Calculated properties

1. decomposition of adsorbed CHCHCCHC to adsorbed CHCHCCH and adsorbed atomic carbon on Al-terminated NiAl(100): r2SCAN+rVV10//rev-vdW-DF2 (remark: the same calculation in rev-vdW-DF2 missed its lab check) ETS − EIS, with the adsorbed reactant as initial state 1.23 eV
2. elementary step Mo((CH3)3CN)2Cl2* → Mo(CH3C(CH2)(CH3)N)((CH3)3CN)Cl2* + H* on an Al-precovered (14.3 nm⁻²) Mo(110) slab, 1.75 nm² cell: rev-vdW-DF2 (remark: this method missed its lab check on clean surfaces' barriers; an adsorbed state may be short-lived; it may split as it lands) ETS − EIS, with the adsorbed reactant as initial state 0.97 eV
3. the reaction CH2NH2* → CH2* + NH2* on Sc/Si-terminated ScSi(010) (axes c < a < b): optB88-vdW//rev-vdW-DF2 (remark: the same calculation in rev-vdW-DF2 missed its lab check) ETS − EIS, with the adsorbed reactant as initial state 1.16 eV
4. surface reaction SiH2Cl2(a) → SiH2Cl(a) + Cl(a) on the Si termination of Mo3Si(110) in the presence of 8.9 preadsorbed Si atoms per nm², 1.35 nm² cell: RPBE//rev-vdW-DF2 (remark: the reactant is unbound in this method, so this means little) ETS − EIS, with the adsorbed reactant as initial state 0.74 eV
5. O loss from MoOCl4* to form MoCl4* and O* on the Si-terminated (112) facet of tetragonal-phase MoSi2 already carrying 16.9 Si adatoms per nm², 1.24 nm² cell: rev-vdW-DF2 (remark: this method missed its lab check on clean surfaces' barriers; the surface itself rearranges; the layer rearranges into a lower form than its reference; the layer has a lower arrangement that the search missed; counts from the reactant's rearranged layer; only an estimate, as no saddle converged) ETS − EIS, with the adsorbed reactant as initial state 0.23 eV, ETS − E(separately adsorbed products) 1.61 eV
6. the reaction Rh(acac)(cod)* → Rh(cyclo[CCH2CH2CHCHCH2CH2CH])(acac)* + H* on Rh(211) precovered with 7.9 NH per nm², 1.78 nm² cell, acac: acetylacetonate, cod: 1,5-cyclooctadiene: RPBE//rev-vdW-DF2 (remark: the surface itself rearranges; the layer rearranges into a higher form than its reference, and a lower one may exist; the reactant is unbound in this method, so this means little) ETS − EIS, with the adsorbed reactant as initial state 2.08 eV
7. CH3CH2CH3* → CH3CH2CH2* + H* step on Al-terminated D0₂₃-ZrAl3(110): rev-vdW-DF2 (remark: this method missed its lab check) ETS − EIS, with the adsorbed reactant as initial state 1.36 eV, apparent activation barrier, referenced to the gas-phase reactant 1.07 eV
8. reaction Ru(Me-amd)2(CO)2* → Ru(Me-amd)(CO)2* + Me-amd* on Ru(10-15) precovered with 1.8 Me-amd per nm², 1.69 nm² cell, Me-amd: N,N'-dimethylacetamidinate: rev-vdW-DF2 (remark: this method missed its lab check on clean surfaces' barriers; the barrier may be far too high, as the path may not begin at the reactant's lowest pose) ETS − EIS, with the adsorbed reactant as initial state 0.37 eV, apparent activation barrier, referenced to the gas-phase reactant -3.65 eV
9. fragmentation of surface-bound Ir(CH2CHCH2)(CO)3 into surface-bound Ir(CO)3 and CH2CHCH2 on the (211) face of iridium initially covered by 2.2 CH2CHCH2/nm², 1.82 nm² cell: optB88-vdW//rev-vdW-DF2 (remark: the same calculation in rev-vdW-DF2 missed its lab check on clean surfaces' barriers; it may split as it lands; only an estimate, as no saddle converged) ETS − EIS, with the adsorbed reactant as initial state 0.49 eV
10. reaction Cu(hfac)(cod)* → Cu(hfac)* + cod* on Al-terminated θ-CuAl2(001) precovered with 3.8 C2H5 per nm², 1.83 nm² cell, cod: 1,5-cyclooctadiene, hfac: hexafluoroacetylacetonate: rev-vdW-DF2 (remark: this method missed its lab check on clean surfaces' barriers; the layer rearranges into a higher form than its reference, and a lower one may exist; an adsorbed state may be short-lived; it may split as it lands; the surface itself rearranges; further bonds break past the saddle) ETS − EIS, with the adsorbed reactant as initial state 0.51 eV
11. scission of W(CH3)6* into W(CH3)5* and CH3* on Si-terminated WSi2 (112) in its tetragonal form, precovered with 7.2 H atoms per nm², 1.24 nm² cell: optB88-vdW//rev-vdW-DF2 (remark: the same calculation in rev-vdW-DF2 missed its lab check on clean surfaces' barriers) ETS − EIS, with the adsorbed reactant as initial state 0.83 eV, ΔEa,app (covered − clean), with gas-phase reference states 0.56 eV
12. the reaction Co(CO)(NO)* → Co(NO)* + CO* on Al/Co-terminated CoAl(110) precovered with 11.0 O per nm², 0.91 nm² cell: rev-vdW-DF2 (remark: this method missed its lab check on clean surfaces' barriers; the surface itself rearranges; the program warned about an electronic state) ETS − EIS, with the adsorbed reactant as initial state 0.52 eV
13. cod release from surface-bound Pt(CH3)(cod) on Pt(111), with both fragments remaining adsorbed, cod: 1,5-cyclooctadiene: r2SCAN+rVV10//rev-vdW-DF2 (remark: the same calculation in rev-vdW-DF2 missed its lab check) ETS − EIS, with the adsorbed reactant as initial state 0.58 eV
14. dissociation of adsorbed SiHCl3 into adsorbed SiHCl2 and Cl on Ni/Si-terminated NiSi(111) with 7.8 preadsorbed Ni atoms per nm², 1.16 nm² cell: RPBE//rev-vdW-DF2 (remark: an adsorbed state may be short-lived; it may split as it lands; only an estimate, as no saddle converged) ETS − EIS, with the adsorbed reactant as initial state 0.23 eV
15. decomposition of adsorbed SiH2Br to adsorbed SiHBr and adsorbed H on silicon-terminated HfSi(210) (indexed with b < c < a): r2SCAN+rVV10//rev-vdW-DF2 (remark: the same calculation in rev-vdW-DF2 missed its lab check) ETS − EIS, with the adsorbed reactant as initial state 0.36 eV
16. reaction Ti(cyclo[CCHCHCHCHCH])(C6H6)* → Ti(C6H6)* + cyclo[CCHCHCHCHCH]* on Si/Ti-terminated C54-TiSi2(131) (axes a < b < c): r2SCAN+rVV10//rev-vdW-DF2 (remark: the same calculation in rev-vdW-DF2 missed its lab check) ETS − EIS, with the adsorbed reactant as initial state 0.83 eV
17. reaction Ru(dmbd)(CO)2* → Ru(dmbd)(CO)* + CO* on Al/Ru-terminated RuAl(110), dmbd: 2,3-dimethylbutadiene: rev-vdW-DF2 (remark: this method missed its lab check) ETS − EIS, with the adsorbed reactant as initial state 0.27 eV
18. SiCl2F2(ads) → SiCl2F(ads) + F(ads) on CoSi2(110) with mixed Co/Si termination: rev-vdW-DF2 (remark: this method missed its lab check; DFT didn't follow the whole path) ETS − EIS, with the adsorbed reactant as initial state 0.87 eV, apparent activation barrier, referenced to the gas-phase reactant 0.53 eV